{"formula": "Al2TlRbBr8", "sg": "#148", "xc": "r2SCAN+rVV10 shifted to the HSE06 gap", "ordinary-ray index of refraction at a wavelength of 589 nm": 1.84, "refractive index along the c axis at 589 nm": 1.83}
{"formula": "PaCsF6", "sg": "#148", "xc": "r2SCAN shifted to the HSE06 gap", "ordinary-ray index of refraction at a wavelength of 589 nm": 1.51, "refractive index along the c axis at 589 nm": 1.53}
{"formula": "Sc2BaF8", "sg": "#12", "xc": "r2SCAN shifted to the HSE06 gap", "refractive index n for 589 nm light polarised at 34° to the c axis": 1.59, "index of refraction at 589 nm along a principal axis tilted 26° from a": 1.60, "refractive index n_b at 589 nm": 1.61}
{"formula": "ScLa3S6", "sg": "#148", "xc": "r2SCAN+rVV10 shifted to the HSE06 gap", "ordinary-ray index of refraction at a wavelength of 589 nm": 2.52, "refractive index along the c axis at 589 nm": 2.46}
{"formula": "LuYO4", "sg": "#8", "xc": "r2SCAN shifted to the HSE06 gap", "refractive index n_b at 589 nm": 1.89, "refractive index n for 589 nm light polarised at 32° to the c axis": 1.89, "index of refraction at 589 nm along a principal axis tilted 26° from a": 2.04}
{"formula": "CmHPo", "sg": "P-6m2", "xc": "r2SCAN shifted to the HSE06 gap", "ordinary-ray index of refraction at a wavelength of 589 nm": 3.61, "refractive index along the c axis at 589 nm": 3.83}
{"formula": "C2H7CuNO6P2", "sg": "#14", "xc": "r2SCAN+rVV10 shifted to the HSE06 gap", "refractive index n for 589 nm light polarised at 3° to the c axis": 1.60, "refractive index nearly perpendicular to (100) at a wavelength of 589 nm": 1.63, "refractive index n_b at 589 nm": 1.65}
{"formula": "RhZnSr2O6", "sg": "#14", "xc": "r2SCAN shifted to the HSE06 gap", "index of refraction at 44° to the b-axis for a wavelength of 589 nm": 2.04, "refractive index n for 589 nm light polarised at 39° to the c axis": 2.19, "index of refraction at 589 nm along a principal axis tilted 30° from a": 2.30}
{"formula": "Fe2MoO4", "sg": "C2/m", "xc": "r2SCAN+U shifted to the HSE06 gap", "index of refraction at 589 nm along a principal axis tilted 23° from a": 2.68, "refractive index n_b at 589 nm": 2.80, "refractive index n for 589 nm light polarised at 57° to the c axis": 3.16}
{"formula": "Hg3BeTe4", "sg": "I-42m", "xc": "r2SCAN+rVV10 shifted to the HSE06 gap", "ordinary-ray index of refraction at a wavelength of 589 nm": 3.96, "refractive index along the c axis at 589 nm": 3.85}
{"formula": "Cs3BaPb2Cl9", "sg": "P-3m1", "xc": "r2SCAN shifted to the HSE06 gap with spin–orbit coupling", "ordinary-ray index of refraction at a wavelength of 589 nm": 1.84, "refractive index along the c axis at 589 nm": 1.85}
{"formula": "Sr6Br5Cl7", "sg": "Amm2", "xc": "r2SCAN+rVV10 shifted to the HSE06 gap", "refractive index at 589 nm for light polarized along a": 1.69, "refractive index n_b at 589 nm": 1.65, "refractive index along the c axis at 589 nm": 1.68}